DFT results

Q: What does WC give for a (110) film of ZrO2 (about 7 Å thick, with W for the outermost Zr)?
A: The EA is 4.61 eV.

Task: estimate the r2SCAN+rVV10 result for a film, in (100) orientation, of Pb$_{2}$S$_{3}$Sn (film thickness ~8 Å, {110}-oriented with respect to the parent cubic axes).
Answer: EA 3.31 eV

Q: What does PBEsol give for a Cl$_{6}$MgRbRh(11-20) slab (space group P312) (9.4 Å thick layer)?
A: The EA is 5.63 eV.

Task: estimate the PBEsol result for the (11-20) surface of Ge5Si4C (space group R3m) (3.8 Å film).
Answer: EA 4.47 eV

Q: What does optB88-vdW give for a film, in (11-20) orientation, of MgP$_{2}$Zn$_{2}$ (slab thickness of about 8 Å, surface indexed in the ordered cell)?
A: The EA is 3.69 eV.

Q: What does HISS give for the (100) surface of CdHgSSe (space group Pmn21) (8.5 Å film)?
A: The EA is 4.24 eV.

Q: What does HSE06 give for an AlLa$_{2}$O$_{6}$Ru(11-20) slab (space group R-3) (5.5 Å thick layer)?
A: The EA is 2.83 eV.

Q: What does r2SCAN give for an In$_{2}$N$_{4}$ScY(010) slab (space group P2$_{1}$/m) (8.3 Å thick layer)?
A: The EA is 3.79 eV.

Q: What does HSE06 give for a NO$_{2}$Tl(10-10) slab (space group P3$_{1}$21) (15.9 Å thick layer) (remark: doubtful: the cells may differ in a second way, such as a distortion that only some of them made, so their differences needn't come from the stated change)?
A: The EA is 2.74 eV.

Q: What does HSE06 give for an AlAs$_{4}$BGa$_{2}$(010) slab (space group Cm) (5.7 Å thick layer)?
A: The EA is 4.94 eV.

Task: estimate the HSE06 result for an Al$_{5}$AsP$_{2}$Sb$_{2}$(11-20) slab (space group R3m) (8.2 Å thick layer).
Answer: EA 4.04 eV

Task: estimate the r2SCAN+D3(BJ) result for a sheet of GaSeF (space group Pnnm) (2 layers).
Answer: EA 4.54 eV

Q: What does r2SCAN give for a F$_{4}$FeMg(001) slab (space group C2/c) (5.3 Å thick layer)?
A: The EA is 3.60 eV.

Q: What does PBEsol give for a CaO$_{3}$Sr$_{2}$(10-10) slab (space group P-3m1) (6.1 Å thick layer)?
A: The EA is 2.10 eV.

Task: estimate the HSEsol result for a CrCs$_{2}$F$_{6}$Na(110) slab (space group Fm-3m) (6.1 Å thick layer).
Answer: EA 1.40 eV

Task: estimate the HSEsol result for the (100) surface of In2GaAs2Sb (space group I-4m2) (6.4 Å film).
Answer: EA 4.46 eV